DFT results

We ran r2SCAN+rVV10 on pseudomorphic Zn on bare TaC(100) (1 monolayer) and found that its electron work function is 4.59 eV, its nearest-neighbour distance between first-layer atoms and substrate C atoms is 2.12 Å, its Bader partial charge per atom in the first layer is 0.11 e and its absolute value of the Hirshfeld-projected spin moment per atom, top layer is 0.00 μ_B.
We ran r2SCAN+rVV10 on an inhibitor layer of 1-octanethiol (bound by OctSH → C8H17S* + ½ H2) on clean Ru(0001) (0.6 molecules per nm² in a 1.57 nm² surface cell) and found that its workfunction is 4.12 eV.
We ran PBEsol on rescaled r2SCAN geometries on a free-standing 3.07 nm thick (111) film of ScAl3 [Pm-3m] (13 atomic layers thick, top surface covered by an ordered hydrogen overlayer at 3.5 atoms nm⁻²) (remark: this method missed its lab check on elements' work functions) and found that its average work function of the top and bottom surfaces is 4.27 eV.
We ran rev-vdW-DF2 on a layer of adsorbed CN on β-Mo2N(001) with mixed Mo/N termination (periodic surface cell of 1.08 square nanometres) (remark: the surface itself rearranges; at best metastable in rev-vdW-DF2; a forced packing, past saturation) and found that its WF at 14.8 per nm² is 9.28 eV and its Bader net charge per adsorbed species (mean) at 14.8/nm² is -0.65 e.
We ran rev-vdW-DF2 on atomic H adlayer on Al/Ru-terminated RuAl(110) (periodic surface cell of 1.01 square nanometres) and found that its WF at 23.7 per nm² is 4.80 eV and its Bader net charge per adsorbed species (mean) at 23.7/nm² is -0.19 e.
We ran rev-vdW-DF2 on an atomic I adlayer on Si-terminated C49-TiSi2(021) (a < c < b) (periodic surface cell of 1.36 square nanometres) and found that its WF at 0.7 per nm² is 4.79 eV, its Bader net charge per adsorbed species (mean) at 0.7/nm² is -0.43 e, its WF at 1.5 per nm² is 4.64 eV, its Bader net charge per adsorbed species (mean) at 1.5/nm² is -0.43 e, its WF at 2.2 per nm² is 4.51 eV and its Bader net charge per adsorbed species (mean) at 2.2/nm² is -0.43 e.
When a free-standing 0.73 nm thick (111) film of Mo [Im-3m] (8 atomic layers thick, top surface covered by an ordered nitrogen overlayer at 5.8 atoms nm⁻²) is calculated with PBEsol on rescaled r2SCAN geometries (remark: this method missed its lab check on elements' work functions), the average work function of the top and bottom surfaces is 4.13 eV.
We ran DFT-r2SCAN on a free-standing 0.43 nm diameter [100] nanowire of Rh [Fm-3m] (4 atoms per unit cell) (remark: this method missed its lab check on elements' work functions; magnetic here, unlike the bulk, perhaps spuriously) and found that its Φ is 4.03 eV.
We ran r2SCAN+rVV10 on pseudomorphic Ag on Ti(0001) (2 monolayers) (remark: the slab's magnetism may be an artefact) and found that its electron work function is 4.28 eV, its nearest-neighbour distance between first-layer atoms and substrate Ti atoms is 2.87 Å, its absolute value of the Hirshfeld-projected spin moment per atom, top layer is 0.00 μ_B and its d-band center of the topmost atomic layer (E_F = 0) is -4.34 eV.
We ran RPBE on rescaled r2SCAN geometries on a free-standing 1.64 nm diameter [100] nanowire of TaAs [I41md] (Ta21As21 per period, 42 atoms in total) (remark: this method missed its lab check on elements' work functions; partly reconstructed from the ideal cut) and found that its Φ is 3.81 eV.
When an adlayer of atomic F on Si-terminated MnP-type RhSi(011) (axes b < a < c) (periodic surface cell of 1.58 square nanometres) is calculated with rev-vdW-DF2 (remark: the surface itself rearranges; may be far too high, as forms that rebuild the surface were set aside), the WF at 12.6 per nm² is 6.87 eV, the Bader net charge per adsorbed species (mean) at 12.6/nm² is -0.83 e, the WF at 17.7 per nm² is 7.02 eV, the Bader net charge per adsorbed species (mean) at 17.7/nm² is -0.82 e, the WF at 18.9 per nm² is 7.19 eV and the Bader net charge per adsorbed species (mean) at 18.9/nm² is -0.82 e.
We ran PBEsol on rescaled r2SCAN geometries on a free-standing 0.49 nm diameter [110] nanowire of TiN [Fm-3m] (Ti3N3 per period, 6 atoms in total) (remark: this method missed its lab check on elements' work functions) and found that its Φ is 3.63 eV.
We ran rev-vdW-DF2 on CH2CHCH2 adsorbed on Co/Si-terminated CoSi2(110) (periodic surface cell of 1.21 square nanometres) (remark: the surface itself rearranges; a forced packing, past saturation) and found that its WF at 8.2 per nm² is 4.06 eV and its Bader net charge per adsorbed species (mean) at 8.2/nm² is -0.77 e.
When coherently strained Ru on Mg(0001) (1-ML overlayer) is calculated with r2SCAN+rVV10, the electron work function is 4.77 eV, the nearest-neighbour distance between first-layer atoms and substrate Mg atoms is 2.69 Å, the absolute value of the Hirshfeld-projected spin moment per atom, top layer is 1.75 μ_B and the d-band center of the topmost atomic layer (E_F = 0) is -0.91 eV.
When Ir(211) slab with an OH adsorbate layer (periodic surface cell of 1.09 square nanometres) is calculated with rev-vdW-DF2, the WF at 12.8 per nm² is 5.66 eV, the Bader net charge per adsorbed species (mean) at 12.8/nm² is -0.40 e, the WF at 14.6 per nm² is 5.48 eV, the Bader net charge per adsorbed species (mean) at 14.6/nm² is -0.40 e, the WF at 16.4 per nm² is 5.29 eV and the Bader net charge per adsorbed species (mean) at 16.4/nm² is -0.40 e.
We ran PBEsol on rescaled r2SCAN geometries on a free-standing 1.75 nm thick (0001) film of MoP [P-6m2] (ordered array of 5.5 hydrogen adatoms per nm² on the upper face of 11 atomic layers ending in molybdenum on both sides) (remark: this method missed its lab check on elements' work functions) and found that its average work function of the top and bottom surfaces is 4.25 eV.
We ran r2SCAN+rVV10 on coherently strained Ni on Ag(100) (1-ML overlayer) and found that its electron work function is 4.50 eV, its nearest-neighbour distance between first-layer atoms and substrate Ag atoms is 2.64 Å, its Bader partial charge per atom in the first layer is 0.10 e, its absolute value of the Hirshfeld-projected spin moment per atom, top layer is 0.94 μ_B and its d-band center of the topmost atomic layer (E_F = 0) is -1.48 eV.
When a free-standing 1.88 nm thick (110) film of Nb [Im-3m] (8-layer slab) is calculated with DFT-r2SCAN (remark: this method missed its lab check on elements' work functions), the Φ is 4.58 eV.
When Si adlayer on the mixed Co/Si-terminated CoSi(100) surface (periodic surface cell of 1.17 square nanometres) is calculated with rev-vdW-DF2, the WF at 0.9 per nm² is 4.87 eV, the Bader net charge per adsorbed species (mean) at 0.9/nm² is 0.14 e, the WF at 2.6 per nm² is 4.95 eV, the Bader net charge per adsorbed species (mean) at 2.6/nm² is 0.16 e, the WF at 12.8 per nm² is 4.51 eV and the Bader net charge per adsorbed species (mean) at 12.8/nm² is 0.08 e.
When initially bare Al(100), after adsorbing 9.4 H per nm² (1.27 nm² cell) is calculated with RPBE//r2SCAN+rVV10 (remark: r2SCAN+rVV10 missed its lab check on level shifts), the electron work function is 4.13 eV and the modification-induced work function change, ΔΦ is -0.10 eV.
We ran RPBE on rescaled r2SCAN geometries on a free-standing 0.75 nm thick (101) film of CuAl2 [I4/mcm] (12 atomic layers, both faces Al-terminated and cut 0.34 Å above the next Cu layer) (remark: this method missed its lab check on elements' work functions) and found that its Φ is 4.37 eV.
When a free-standing 0.72 nm thick (0001) film of TaN [P-6m2] (ordered array of 6.7 oxygen adatoms per nm² on the upper face of 5 atomic layers ending in tantalum on both sides) is calculated with RPBE on rescaled r2SCAN geometries (remark: this method missed its lab check on elements' work functions), the average work function of the top and bottom surfaces is 5.00 eV.
We ran r2SCAN+rVV10 on coherently strained Nb on Pd(110) (1-ML overlayer) (remark: the slab's magnetism may be an artefact) and found that its electron work function is 3.91 eV, its nearest-neighbour distance between first-layer atoms and substrate Pd atoms is 2.60 Å, its Bader partial charge per atom in the first layer is 0.88 e, its absolute value of the Hirshfeld-projected spin moment per atom, top layer is 0.71 μ_B and its d-band center of the topmost atomic layer (E_F = 0) is 0.19 eV.
We ran r2SCAN+rVV10 on initially bare NiAl(110), after adsorbing 4.3 N per nm² (0.92 nm² cell) (remark: a rebuilt layer, which a real surface needn't reach; this method missed its lab check on level shifts) and found that its electron work function is 4.67 eV and its modification-induced work function change, ΔΦ is -0.20 eV.
We ran r2SCAN+rVV10 on a full inhibitor layer of trimethoxy(propyl)silane (bound by Si(nPr)(OMe)3 → SiC6H15O3* + ½ H2) on clean Pt(111) (1.8 molecules per nm² in a 1.67 nm² surface cell) and found that its workfunction is 3.71 eV.
When a full inhibitor layer of trimethylamine (bound by NMe3 → C3H8N* + ½ H2) on bare W(110) (1.48 nm² cell, 3.4 molecules per nm²) is calculated with r2SCAN+rVV10 (remark: its electronic state is in doubt), the workfunction is 2.27 eV.
We ran r2SCAN+rVV10 on free-standing graphene with a six-atom hole (one ring) whose 6 rim atoms are replaced by N (sheet supercell, N_atoms = 66) and found that its work function is 4.77 eV.
When a layer of adsorbed OH on the Si-terminated PtSi(011) slab (axes labelled so that b < a < c) (periodic surface cell of 1.58 square nanometres) is calculated with rev-vdW-DF2 (remark: the surface itself rearranges; lies above a mixture of thinner and denser layers in rev-vdW-DF2), the WF at 7.6 per nm² is 4.66 eV, the Bader net charge per adsorbed species (mean) at 7.6/nm² is -0.79 e, the WF at 10.1 per nm² is 4.88 eV and the Bader net charge per adsorbed species (mean) at 10.1/nm² is -0.79 e.
When one Mo atom on free-standing graphene with a divacancy whose 4 rim atoms each carry one H (where it lands, in a periodic sheet of 74 atoms) is calculated with r2SCAN+rVV10, the work function on the adatom side of the sheet is 4.05 eV.
When a free-standing 0.44 nm thick (0001) film of NbSi2 [P6222] (2-layer slab) is calculated with RPBE on rescaled r2SCAN geometries (remark: this method missed its lab check on elements' work functions), the Φ is 4.24 eV.
When pseudomorphic Hf/ML-WSe2, where ML denotes a single layer of WSe2 (1-ML overlayer) is calculated with r2SCAN+rVV10, the electron work function is 4.25 eV, the nearest-neighbour distance between first-layer atoms and substrate Se atoms is 2.64 Å, the Bader partial charge per atom in the first layer is 0.68 e, the absolute value of the Hirshfeld-projected spin moment per atom, top layer is 0.64 μ_B and the d-band center of the topmost atomic layer (E_F = 0) is 1.32 eV.
When an adlayer of iPr-amd on Al/Co-terminated CoAl(110) (1.6 nm² cell, iPr-amd: N,N'-diisopropylacetamidinate) is calculated with rev-vdW-DF2 (remark: the program warned about an electronic state), the WF at 0.6 per nm² is 4.17 eV and the Bader net charge per adsorbed species (mean) at 0.6/nm² is -1.27 e.